We ran r2SCAN+D3(BJ) on Rb2K2Sr3CaSb4 (Fmm2) (remark: doubtful: it includes the strain energy of another functional's geometry) and found that its energy of mixing from RbKCa2Sb2 and RbKSr2Sb2 in the P4mm structure is 3.651 meV/atom.
When Ca3SrK2Rb2Sb4 (No. 42) is calculated with r2SCAN+D3(BJ) (remark: doubtful: it includes the strain energy of another functional's geometry), the energy of mixing from RbKCa2Sb2 and RbKSr2Sb2 in the P4mm structure is 4.913 meV/atom.